First-principles data

## thallium hexafluoroantimonate (TlSbF6) in Fm-3m, #225
DFT-HSE06 results
computed smallest direct band-gap energy E_g,dir: 5.81 eV

## Tl2HfSe3 in P21/m, #11
DFT-r2SCAN results
computed smallest direct band-gap energy E_g,dir: 0.94 eV